First-principles data

Q: What does PBEsol give for L11 CoPt (R-3m) (spins ferromagnetic)?
A: The magnetization M is 1.06 μB/atom.
When CoPt (tetragonal, P4/mmm) is measured, the saturation moment per atom is 1.18 μB.

Q: What does PBE give for InGa3AlAs5 (Imm2)?
A: The formation energy per atom is -0.34 eV/atom.